First-principles data

crystal & functional & remark & result \\
\hline
a-Sn-Zn-O (Sn:Zn = 2:1) containing an H_i defect & HISS & a learned potential made the glass; not checked against measurements & site-to-site spread (1σ) in the (+1/-1) defect level with only the hydride included in charge state -1 0.24 eV \\
an O vacancy holding one H in amorphous In2O3 (in cells of 150 atoms) & r²SCAN & a learned potential made the glass; not checked against measurements; the RPA puts such levels lower in energy; leaves out sites that trap nothing; some of its traps are shallow in r2SCAN, and may ionise in a larger cell & standard deviation of the (+1/-1) charge transition level over sites 0.49 eV; site-to-site variation (standard deviation) of the +1/-1 level, after any energetically favourable hop at each charge 0.40 eV \\